Simulation summary

Q: What does DFT-HSE06 give for a slab cut parallel to the (101) plane of Nb-Rh compound NbRh (about 11 Å thick, with Zr for the outermost Nb)?
A: The calculated band gap is 0.00 eV.